First-principles data

We ran DFT-LDA on Bi4S2TeSeCl4 in Cm, #8 and found that its electron effective mass m* is 0.51 m_e.